Within HSE06 on r²SCAN+rVV10 geometries, Eu-doped polar orthorhombic Hf$_{0.5}$Zr$_{0.5}$O$_2$ (Pca2₁) with Eu on 18.8% of cation sites and charge-compensating vacancies on 4.69% of O sites (stress-free, one Hf$_{13}$Zr$_{13}$Eu$_6$O$_{61}$ SQS, homogeneous ferroelectric reversal along the tetragonal-mediated path) (remark: not checked against measurements; the polar phase is strongly distorted; a more distorted form of the stress-free polar phase is lower; the tetragonal structure is distorted; the reversed state isn't stable) is found to have an E$_b$ to reach the tetragonal phase of 5.0 meV per formula unit.
Within LAK on r²SCAN geometries, an O atom (bonded to 1 Ga and 3 Zn at 1.93 to 2.02 Å) in Ga-Zn-O in the amorphous phase (Ga:Zn at. ratio 2:1) (defect-free quenched configuration #3) (remark: such values missed their lab check; a learned potential made the glass) is found to have a nuclear quadrupole coupling constant C_Q of ¹⁷O of -2.64 MHz.
The band of the symmetric N-H stretch of NH2 bonded to Si (2 modes per cell) at the reacting site after the step N-H* + HfCl4 → N-HfCl3* + HCl on low-cristobalite SiO$_2$(101) (NH$_2$ coverage: 4.9 nm⁻²) (1.6 nm² surface cell) was studied in r²SCAN+rVV10 (remark: not checked against measurements; one of several forms of this termination; the product may have lower forms), where its I$_{IR}$ per cell (E ⊥ surface) equals 11 km/mol.
a shorted metal-ferroelectric-metal structure of Pca2_1 HfO$_2$(111) with Ru(0001) as top and bottom electrodes (6 cation planes thick, hcp Ru strained to fit the film, abrupt single-domain model, polarization counted from cubic fluorite, with 1/2 H added for each outermost cation at its top interface, polarized toward the top interface) was studied in PBEsol with a finer k-mesh on r²SCAN+rVV10 geometries (remark: the same calculation in HSE06 missed its lab check), where its electron barrier Φ$_e$ at the interface with negative bound polarization charge equals 1.82 eV, its electron Schottky barrier height with polarization pointing toward the interface equals 1.92 eV, its hole Schottky barrier height with polarization pointing away from the interface equals 2.56 eV and its hole barrier height for polarization directed toward the interface equals 2.46 eV.
Within RPBE//rev-vdW-DF2, cyclo[C(CH$_2$O)CHCHCHCH](ads) + O(ads) → cyclo[C(CHO)CHCHCHCH](ads) + OH(ads) on Rh(100) (remark: not checked against measurements) is found to have an energy of reaction with all species adsorbed separately of -0.38 eV.
the Ca_Ga centre near the interface of Al$_2$O$_3$-capped GaN(0001) (Ga-face GaN(0001)/Al$_2$O$_3$, interface no. 1, 3.3 Å on the GaN side) was studied in hybrid DFT (HSE06) (remark: one site in one model; a metastable level; this method missed its lab check), where its 0/-1 trap level above the GaN valence band edge equals 0.76 eV.
Br$_\text{i}$ in TaC (space group Fm$\bar{3}$m) (Br pushes one C aside and takes its lattice position, Br$_2$ atmosphere at 1 bar, barring compound formation) was studied in r²SCAN+rVV10 on rescaled r²SCAN geometries (remark: not checked against measurements; the small cell strains the interstitial, raising its energy), where its log₁₀ solubility of Br (Br/host atomic ratio) at 100 °C equals -144.3, its log₁₀ solubility of Br (Br/host atomic ratio) at 400 °C equals -81.9 and its log₁₀ solubility of Br (Br/host atomic ratio) at 800 °C equals -52.9.
Within DFT (r2SCAN), a Zn atom (bonded to 4 O; 3.87 Å from the defect) at interstitial H (charge -1; as a hydroxyl; nearest metals Zn at 2.3 Å, Zn at 2.4 Å, Ga at 2.6 Å, Zn at 2.9 Å and Ga at 2.9 Å) in Ga-Zn-O in the amorphous phase (Ga:Zn at. ratio 1:1) (remark: such values missed their lab check; a learned potential made the glass; metals trap two of the electrons; includes a lasting rearrangement of the glass) is found to have a ⁶⁷Zn NQCC (C_Q) of 12.9 MHz and an EFG asymmetry parameter η of 0.35.
Within r²SCAN+rVV10, a free-standing (001) film of 6 cation layers cut from monoclinic (P21/c) Hf0.5Zr0.5O2 (Hf and Zr in alternate planes, 2×1 cell, bare, doped with 1 Be for Hf and 1 O vacancy per 53 Å² cell, dopants in the middle layers) (remark: not checked against measurements; its sign can depend on which middle layer the dopants took) is found to have a vacuum-level offset relative to its undoped value (high-E$_{vac}$ face minus low-E$_{vac}$ face, labelled prior to doping) of 0.32 eV.
Within DD-r²SCAN, Cr$_\text{La}$ in hexagonal La$_2$O$_3$ (M$_{tot}$ = 5 μ_B at q = -2, M$_{tot}$ = 4 μ_B at q = -3) (remark: one charge is never the lowest (negative U); the spin is unsure; it has rearranged away from the named sites; such values missed their lab check) is found to have a vertical photoionisation energy for electron release from charge state -3 of 1.67 eV.
Within LDA + Kubo-Greenwood on PBEsol geometries, amorphous Ti$_{36}$Al$_{24}$O$_{40}$ (a-Ti$_{36}$Al$_{24}$O$_{40}$) (liquid-quenched, without atomic vibrations) (remark: the same calculation in r2SCAN missed its lab check on glasses; the true value may be far higher, owing to localization; its elements have begun to separate, so it may depend on the cell's size; not fully relaxed; a learned potential made the glass) is found to have a residual resistivity ρ$_0$ of 376 uOhm cm.
Zn on Cu's site in Cu2O (space group Pn-3m) (net spin 0 μB at charge +1 and 1 μB at charge 0) was studied in DFT (r2SCAN) (remark: one vibration describes it poorly; such values missed their lab check), where its Huang–Rhys factor in charge state +1, starting from the geometry of charge state 0 equals 19, its effective harmonic phonon energy of the q = +1 potential energy curve in the +1/0 configuration coordinate diagram equals 6 meV, its Huang–Rhys factor in charge state 0, starting from the geometry of charge state +1 equals 10, its effective harmonic phonon energy of the q = 0 potential energy curve in the +1/0 configuration coordinate diagram equals 10 meV and its emission linewidth at 0 K for hole capture by the 0 charge state equals 0.13 eV.